First-principles data

r2SCAN+rVV10 run on lithium calcium uranium telluride (Li2CaUTe4) (No. 10) finished: average QTAIM charge of Li = 0.90 e, average QTAIM charge of Ca = 1.45 e, average QTAIM charge of U = 1.77 e, average QTAIM charge of Te = -1.26 e
r2SCAN+U shifted to the HSE06 gap run on MgCo5(P2O7)4 (No. 2) finished: computed energy difference ΔE (absorption onset minus band gap) = 0.01 eV, E_onset (direct absorption, α = 10/μm) = 0.39 eV, direct absorption coefficient at 589 nm = 7.2 per μm, maximum theoretical PV efficiency for a 0.5-micrometer-thick absorber (direct absorption only) = 6.3 %